DFT results

Ti3Ga (Pm-3n); HISS; near-Fermi-level density of states (DOS, window half-width ≈ 0.2 eV): 0.935 states/eV per atom
Zr4GaSi (I422); r²SCAN; near-Fermi-level density of states (DOS, window half-width ≈ 0.2 eV): 0.714 states/eV per atom; unscreened plasma energy averaged over polarisation directions: 3.957 eV; in-plane Drude plasma frequency: 3.494 eV; intraband plasma frequency ωp (E ∥ c): 4.751 eV; directionally averaged resistivity–mean free path product: 13.24 10⁻¹⁶ Ω m²; ρλ figure of merit for basal-plane transport: 15.39 10⁻¹⁶ Ω m²